First-principles data

Crystal & Case & Method & Remark & Mean ICOHP per Cl-Ge bond, added Cl with 1 Ge neighbors [eV] & ICOBI_avg (Cl–Ge) for added Cl with 1 Cl–Ge bonds \\
\hline
Ge(111) with a full top-site Cl termination (one Cl per top Ge atom) after adsorbing 4.8 Cl per nm² & surface area of 1.25 nm² per cell & r²SCAN+rVV10 & a rebuilt layer, which a real surface needn't reach; from a provisional projection & -6.59 & 0.92 \\